Q: What does harmonic transition-state theory on r2SCAN+rVV10//rev-vdW-DF2 give for the reaction Ru(C6H6)(chd)* → Ru(cyclo[CH2CHCHCHCHCH])(C6H6)* + H* on Ru(10-15) (chd: 1,3-cyclohexadiene) (remark: the same calculation in rev-vdW-DF2 missed its lab check on barriers; an adsorbate's ring lies on the surface, and has nearly left its metal; DFT didn't follow the whole path)?
A: The log10 k_fwd (s⁻¹) at 200 °C is 8.8, the log10 k_fwd (s⁻¹) at 300 °C is 9.5, the log10 k_fwd (s⁻¹) at 400 °C is 9.9 and the log10 of the reverse rate constant in s⁻¹ at 300 °C, per site at unit coverages is -9.7.

Q: What does HSE06-D3(BJ)//r2SCAN+rVV10 with a ωB97M-V cluster correction give for the reaction Mg-O-H* + SiMe3(NMe2) → Mg-O-SiMe3* + HNMe2 (next cycle's ligand exchange; following O-H* + MgCp2 → O-Mg(C5H5)* + CpH and then O-Mg(C5H5)* + H2O → O-Mg(OH)* + CpH; the grafted Mg is bonded to two O and one OH of the surface) on (101)-oriented alpha-cristobalite SiO2 with a silanol number of 4.9 OH/nm2 (all single silanols) (A_cell = 1.63 nm²) (remark: not checked against measurements; other bonds change too; the reference surface relaxed to a lower form; the starting fragment isn't quite the equation's)?
A: The reaction energy from separated reactants to separated products is -0.71 eV, the reaction energy ΔE from non-interacting reactants to adsorbed products, desorption not included is -1.58 eV and the energy required to desorb the gaseous product is 0.87 eV.

Task: estimate the r²SCAN result for a Ga atom (bonded to 4 O and 1 H; to 5 O without the defect; 1.74 Å from the defect) at an O vacancy holding one H (charge +1; as H on metal; the missing O was bonded to 3 Ga; nearest metals Ga at 1.7 Å, Ga at 1.9 Å, Ga at 2.2 Å, In at 3.2 Å and Ga at 3.7 Å) in amorphous In-Ga mixed oxide with a molar In-to-Ga ratio of 1:2 (remark: such values missed their lab check; a learned potential made the glass; includes a lasting rearrangement of the glass; the sign means little, as η is near 1).
Answer: ⁷¹Ga quadrupolar coupling constant C_Q 15.1 MHz and EFG asymmetry parameter η 0.95

Q: What does HSE06 ΔSCF on r2SCAN+rVV10 geometries give for a surface O atom (bonded to 2 Zn, and to Al of the adsorbate; 0.2 Å above the adsorbate-free surface's top heavy atom) beside the adsorbed product of the step O-H* + AlMe2(OiPr) → O-AlMe(OiPr)* + CH4 on hydroxylated wurtzite ZnO(0001) (5.6 bridging OH/nm²) (adsorption density 0.92 nm⁻²) (remark: its lab check passed, but had no case like this; the slab has an unscreened polarization field; the slab's own field lowers the top's lines by roughly 0.2 eV against the substrate's; the product may have lower forms)?
A: The O 1s core-level binding energy (CLBE, from the surface's pre-adsorption vacuum level, aligned to one measured peak) is 532.26 eV and the ΔEB(O 1s) relative to the substrate line is -0.86 eV.

Task: estimate the r²SCAN result for a Zn atom (bonded to 4 O; 3.31 Å from the defect) at an O vacancy holding two H (charge +2; as one H on metal and a hydroxyl; the missing O was bonded to 2 In and 2 Zn; nearest metals In at 1.9 Å, Zn at 2.1 Å, Zn at 2.2 Å, In at 2.6 Å and Zn at 3.7 Å) in amorphous phase of In-Ga-Zn-O with 5:1:3 cation stoichiometry (remark: such values missed their lab check; a learned potential made the glass; the sign means little, as η is near 1).
Answer: QCC C_Q for Zn-67 22.4 MHz and EFG asymmetry parameter η 0.98

Q: What does ωB97M-V//ωB97X-D3(BJ) give for gaseous Zn(NHtBu) (name: (tert-butylamido)zinc)?
A: The Zn 4s contribution to the orbital from which the electron is removed in vertical ionisation is 51 % and the N 2p contribution to the orbital from which the electron is removed in vertical ionisation is 29 %.

Task: estimate the harmonic transition-state theory on rev-vdW-DF2 result for CH3OH* scission to CH2OH* + H* on Si-terminated ZrSi2 (021) (axis convention c < a < b) (remark: this method missed its lab check on barriers).
Answer: log10 k_fwd (s⁻¹) at 200 °C -1.5, log10 k_fwd (s⁻¹) at 300 °C 0.8, log10 k_fwd (s⁻¹) at 400 °C 2.5, log10 of the reverse rate constant in s⁻¹ at 300 °C, per site at unit coverages -5.1 and log10 of the reactive sticking probability at 300 °C -9.2

Q: What does HSE06 at r2SCAN's lattice give for the oxygen–gallium complex (O_N–Ga_Al) in AlN (charge -1, C1 but nearly Cs symmetry, atom: the defect's O, with 3 Al as neighbours)?
A: The Einstein frequency along the stiffest axis (all other atoms fixed) is 660 cm^-1.

Task: estimate the HSE06 ΔSCF result for an N atom (bonded to 3 Ga at 1.85 to 1.86 Å; 0.0 Å from the defect's centre; 1.1 Å into the GaN from the interface at the N face (000-1) of GaN) at an N dangling bond (backed by three Ga) (charge -1; 1.1 Å into the GaN from the interface at the N face (000-1) of GaN) in a stack of Al2SiO5/GaN(0001) (remark: atoms' shifts narrowly missed their lab check; one small model of the interface).
Answer: ΔEB(N 1s) relative to the same atom in the defect-free system -2.65 eV

Task: estimate the HSE06 ΔSCF on r2SCAN geometries result for an O atom (neighbours Ga at 1.93 Å (which has 3 O), Ga at 1.97 Å (4 O), Zn at 2.10 Å (5 O), In at 2.27 Å (5 O); 2.87 Å from the defect) at an O vacancy (charge 0; the missing O was bonded to 2 Ga and 1 Zn; nearest metals Ga at 1.5 Å, Ga at 1.5 Å, Zn at 2.0 Å, Ga at 2.9 Å and Zn at 3.5 Å) in amorphous phase of In-Ga-Zn-O with 1:3:2 cation stoichiometry (remark: not checked against measurements; a learned potential made the glass).
Answer: O 1s binding energy relative to the average for oxygen in the defect-free film 0.28 eV

Q: What does r2SCAN+rVV10 give for the reaction SnCl2(g) + H* → SnHCl2* (insertion in a surface bond) at a surface Ge atom on H-covered Ge(111) (1.25 nm² cell)?
A: The d(Sn–Ge) at the TS (bond formed) is 2.74 Å, the d(Sn–H) at the TS (bond formed) is 1.89 Å, the TS bond length of the Ge–H bond that is cleaved is 2.15 Å and the lower bound on the magnitude of the imaginary frequency at the transition state is 243 cm^-1.

Q: What does ωB97M-V//r2SCAN+rVV10 give for the reaction Ga(C2H5)3(g) → Ga(C2H5)2* + C2H5* (dissociative adsorption; Ga(C2H5)2 goes to the P atom and C2H5 to the In atom) at two bonded surface atoms (bare In and bare P) on clean InP(111)A-2×2 (1.80 nm² cell) (remark: r2SCAN+rVV10 missed its lab check on barriers)?
A: The barrier height referenced to the adsorbed state is 0.17 eV, the ETS − E(separated reactants) is -0.88 eV, the reverse barrier is 0.70 eV and the overall kinetic barrier (largest cumulative energy climb between any state and a later one) is 0.17 eV.

Task: estimate the LAK on r2SCAN geometries result for a Zn atom (with a share of the trapped electrons; neighbours O at 1.94, 1.97 and 2.12 Å; nearest metal Ga at 2.47 Å; 1.73 Å from the defect) at an O vacancy holding one H (charge -1; as H on metal; the missing O was bonded to 1 In, 1 Ga and 1 Zn; nearest metals Ga at 1.5 Å, Zn at 1.7 Å, In at 2.3 Å, Zn at 3.0 Å and Zn at 3.3 Å) in amorphous InGaZnO4 of low density (5.24 g/cm³) (remark: such values missed their lab check; a learned potential made the glass; it may ionize in a larger cell; metals trap two of the electrons, and in HSE06 such forms are almost never as stable as charge +1).
Answer: QCC C_Q for Zn-67 -19.1 MHz and EFG asymmetry parameter η 0.76

Task: estimate the ωB97M-V/C-PCM//B3LYP-D4 result for the bond-cleaving attack of HF, accompanied by HCl, on the Si–N bond of the Si3N4 cluster model Si(NH2)2(OH)-NH2 in water (3 extra explicit H2O, [preassociated etchant] = 1 M, associative mechanism) (remark: this method missed its lab check).
Answer: free energy of adduct intermediate IM3 with respect to the isolated reactants at 25 °C -101.8 kJ mol⁻¹, ΔG‡ of TS4 measured from the separated reactants (Si–F bond-forming step, 25 °C) -79.0 kJ mol⁻¹, Gibbs free energy change from the separated reactants to the fourth intermediate (an adduct) at 25 °C -165.4 kJ mol⁻¹, Gibbs energy at 25 °C of the fifth transition state, in which the silicon–nitrogen bond breaks, measured from the separate reactants -139.7 kJ mol⁻¹ and Gibbs energy ΔG of the post-reactive complex relative to the reactants at infinite separation (25 °C) -179.2 kJ mol⁻¹

Q: What does RPBE + transition-state theory with a kT/h prefactor give for an O vacancy near the interface of SiO2 on 4H-SiC, polar (0001)/(000-1) faces (5.6 Å into the amorphous SiO2 from interface 2, the C face, (000-1), of 4H-SiC against SiO2, total charge 0, reaction: Si-Si + H2O → Si-OH + H-Si) (remark: one path at one site in one model; an end point may not be fully relaxed; not checked against measurements)?
A: The log10 kf (kf in s⁻¹, ZPE-corrected) at 125 °C is -13.5, the log10 kf (kf in s⁻¹, ZPE-corrected) at 400 °C is -2.5, the log10(k_rev/s⁻¹) with zero-point energy correction at 125 °C is -24.4 and the log10(k_rev/s⁻¹) with zero-point energy correction at 400 °C is -8.9.

Task: estimate the HSE06 on r2SCAN geometries result for a Zn atom (with a share of the trapped electrons; neighbours O at 2.00, 2.04 and 2.07 Å; nearest metal Zn at 2.82 Å; 1.68 Å from the defect) at an O vacancy (charge 0; the missing O was bonded to 4 Zn; nearest metals Zn at 1.7 Å, Zn at 1.8 Å, Zn at 1.9 Å, Zn at 2.1 Å and Zn at 3.2 Å) in amorphous In-Zn mixed oxide with a molar In-to-Zn ratio of 1:5 (remark: such values missed their lab check; a learned potential made the glass; it may ionize in a larger cell; the sign means little, as η is near 1).
Answer: QCC C_Q for Zn-67 18.8 MHz and EFG asymmetry parameter η 0.89